Q: What does PBEsol give for Ba2C2Br (space group C2/c)?
A: The enthalpy of formation is -0.72 eV/atom.

Q: What does PET-OMat-S (machine-learned potential) give for the Hf-Ni-Au compound Hf2Ni2Au (space group P4/mbm) (-3% biaxial strain in the (100) plane)?
A: The atomic volume is 15.7 Å^3/atom.

Task: estimate the PBEsol result for Pd3NiAu2 (space group P4/mmm) (on the lattice of Pd3NiCu2).
Answer: near-Fermi-level density of states (DOS, window half-width ≈ 0.2 eV) 0.870 states/eV per atom, degree of spin polarisation around EF -23.46 % and largest local spin magnetic moment μ_spin 0.598 μ_B

Task: estimate the LDA result for AgH2OCl (space group Pmma) (-2% biaxial strain in the (001) plane) (remark: doubtful).
Answer: hole effective mass mh* harmonically averaged over directions 1.089 m_e

Task: estimate the MACE-MPA-0 (machine-learned potential) result for Hf2Ge (space group I4/mcm) (+3% uniaxial strain along [110]).
Answer: E_strained − E_unstrained 10.85 meV atom⁻¹ and uniaxial normal stress (compression negative) 5.927 GPa

Q: What does PBEsol give for AuNaS (gold sodium sulfide) (space group Cmcm) (remark: doubtful)?
A: The electron effective mass is 0.45 m_e.

Task: estimate the HSE06 result for SrLa2TiO6 (space group R-3) (on the lattice of SrLa2SnO6).
Answer: mean nearest-neighbor separation 2.138 Å and mean bond length between the Ti site and its 6 nearest neighbours 2.007 Å

Q: What does PET-OMat-S (machine-learned potential) give for Ba3NbFe2S9 (barium niobium iron sulfide) (space group P-3m1) (at 2 GPa)?
A: The atomic volume is 21.4 Å^3/atom.